r²SCAN gives Y3Al2Ge4 (P-1, triclinic) an Al–Ge nearest-neighbor distance of 2.49 Å and an Y–Ge nearest-neighbor distance of 2.94 Å. r2SCAN+U+rVV10 predicts that CsPuVCl6 (P312, trigonal) has a V–Cl nearest-neighbor distance of 2.51 Å, a Pu–Cl nearest-neighbor distance of 2.72 Å and a Cs–Cl nearest-neighbor distance of 3.42 Å. r2SCAN+rVV10 gives C15H14F2O3S (P-1, triclinic) a C–H nearest-neighbor distance of 1.08 Å, a C–F nearest-neighbor distance of 1.35 Å, a minimum C–C interatomic distance of 1.38 Å, an O–S nearest-neighbor distance of 1.44 Å and a C–O nearest-neighbor distance of 1.46 Å. r2SCAN+rVV10 gives Rb3YNp2Se6 (C2/m, monoclinic) an Y–Se nearest-neighbor distance of 2.89 Å, a Np–Se nearest-neighbor distance of 2.95 Å and a Rb–Se nearest-neighbor distance of 3.41 Å. r²SCAN predicts that VMnCo2 (P4/mmm, tetragonal) has a minimum Co–Co interatomic distance of 2.50 Å and a V–Mn nearest-neighbor distance of 2.50 Å. r²SCAN predicts that Sc4Np4O11 (Pm, monoclinic) has a Sc–O nearest-neighbor distance of 2.08 Å and a Np–O nearest-neighbor distance of 2.30 Å. r²SCAN gives ordered Ba0.2Ca0.8Au (P4/mmm, tetragonal) a Ca–Au nearest-neighbor distance of 3.09 Å and a Ba–Au nearest-neighbor distance of 3.43 Å. r2SCAN+U predicts that CuNbO3Cl (P-1, triclinic) has a Nb–O nearest-neighbor distance of 1.77 Å, a Cu–O nearest-neighbor distance of 1.91 Å and a Cu–Cl nearest-neighbor distance of 2.29 Å. r²SCAN gives FePdAu (C2/m, monoclinic) a minimum Fe–Fe interatomic distance of 2.39 Å, a Fe–Pd nearest-neighbor distance of 2.59 Å and a Fe–Au nearest-neighbor distance of 2.67 Å. r2SCAN+rVV10 predicts that BaIn2Te2Se2 (Cccm, orthorhombic) has an In–Se nearest-neighbor distance of 2.59 Å, an In–Te nearest-neighbor distance of 2.80 Å and a Ba–Se nearest-neighbor distance of 3.46 Å. r²SCAN predicts that AgMg5S6 (C2/m) has a Mg–S nearest-neighbor distance of 2.52 Å and an Ag–S nearest-neighbor distance of 2.59 Å. r²SCAN gives HfZnGaAl (Pmmm) a Hf–Ga nearest-neighbor distance of 2.83 Å and a Zn–Al nearest-neighbor distance of 2.83 Å. r²SCAN gives La3Ni2PdSn3 (P-62m, hexagonal) a Pd–Sn nearest-neighbor distance of 2.84 Å, a Ni–Sn nearest-neighbor distance of 2.85 Å and a La–Ni nearest-neighbor distance of 3.08 Å. r²SCAN gives FeRuIr4 (Pmmm) a minimum Ir–Ir interatomic distance of 2.64 Å, a Fe–Ir nearest-neighbor distance of 2.68 Å and a Ru–Ir nearest-neighbor distance of 2.69 Å. r2SCAN+U gives Li3NiMn3O8 (P-1, triclinic) a Mn–O nearest-neighbor distance of 1.90 Å, a Ni–O nearest-neighbor distance of 2.03 Å and a Li–O nearest-neighbor distance of 2.04 Å. r²SCAN gives LaCu3P2 (C2/m, monoclinic) a Cu–P nearest-neighbor distance of 2.29 Å and a La–P nearest-neighbor distance of 3.01 Å. r²SCAN gives LaYMg4 (F-43m, cubic) a minimum Mg–Mg interatomic distance of 3.06 Å, an Y–Mg nearest-neighbor distance of 3.59 Å and a La–Mg nearest-neighbor distance of 3.60 Å. r²SCAN predicts that BaCa2Pt7B2 (R-3m, rhombohedral) has a Pt–B nearest-neighbor distance of 2.19 Å, a minimum Pt–Pt interatomic distance of 2.78 Å, a Ca–Pt nearest-neighbor distance of 3.18 Å and a Ba–Pt nearest-neighbor distance of 3.19 Å. r2SCAN+rVV10 gives C11H20Cl3GaN2 (P-1) a H–C nearest-neighbor distance of 1.09 Å, a N–C nearest-neighbor distance of 1.35 Å, a minimum C–C interatomic distance of 1.37 Å, a Ga–C nearest-neighbor distance of 1.99 Å and a Ga–Cl nearest-neighbor distance of 2.19 Å. r2SCAN+rVV10 gives C28H28CoN2O6 (P-1, triclinic) a H–C nearest-neighbor distance of 1.08 Å, a C–O nearest-neighbor distance of 1.25 Å, a N–C nearest-neighbor distance of 1.33 Å, a minimum C–C interatomic distance of 1.36 Å and a Co–O nearest-neighbor distance of 1.97 Å. r²SCAN predicts that La4O3Br4 (Pmm2, orthorhombic) has a La–O nearest-neighbor distance of 2.38 Å and a La–Br nearest-neighbor distance of 3.24 Å. r2SCAN+rVV10 gives C6H4N4O3Zn (P2_1/c, monoclinic) a C–H nearest-neighbor distance of 1.08 Å, a minimum N–N interatomic distance of 1.14 Å, a C–O nearest-neighbor distance of 1.25 Å, an O–N nearest-neighbor distance of 1.32 Å, a minimum C–C interatomic distance of 1.37 Å and a Zn–O nearest-neighbor distance of 1.99 Å. r2SCAN+U predicts that CaMn2O4 (P2_1/m, monoclinic) has a Mn–O nearest-neighbor distance of 1.90 Å and a Ca–O nearest-neighbor distance of 2.29 Å. r²SCAN predicts that Sr3Cu2O7 (I4/mmm, tetragonal) has a Cu–O nearest-neighbor distance of 1.89 Å and a Sr–O nearest-neighbor distance of 2.50 Å. r²SCAN gives Sr2Sn3 (Immm, orthorhombic) a minimum Sn–Sn interatomic distance of 2.95 Å and a Sr–Sn nearest-neighbor distance of 3.49 Å. r²SCAN gives La2Pd6GaSi (Pmmn) a Pd–Si nearest-neighbor distance of 2.39 Å, a Pd–Ga nearest-neighbor distance of 2.49 Å and a La–Pd nearest-neighbor distance of 3.08 Å. r2SCAN+rVV10 gives TlIn4Cl5 (I4/m, tetragonal) an In–Cl nearest-neighbor distance of 3.08 Å and a Tl–Cl nearest-neighbor distance of 3.16 Å. r²SCAN gives Rb2KF3 (Immm, orthorhombic) a K–F nearest-neighbor distance of 2.68 Å and a Rb–F nearest-neighbor distance of 2.77 Å. r²SCAN predicts that Cr3RuRh6 (P2_1/m, monoclinic) has a Cr–Rh nearest-neighbor distance of 2.62 Å and a minimum Ru–Ru interatomic distance of 2.64 Å. r²SCAN predicts that Sc2Ni4AlSi3 (P-4m2, tetragonal) has a Ni–Si nearest-neighbor distance of 2.20 Å, a Ni–Al nearest-neighbor distance of 2.33 Å and a Sc–Ni nearest-neighbor distance of 2.90 Å. r2SCAN+rVV10 gives copper antimony diselenide (Pm, monoclinic) a Cu–Se nearest-neighbor distance of 2.34 Å and a Sb–Se nearest-neighbor distance of 2.54 Å. r2SCAN+rVV10 predicts that La3CAs (Cmcm, orthorhombic) has a La–C nearest-neighbor distance of 2.67 Å and a La–As nearest-neighbor distance of 3.14 Å.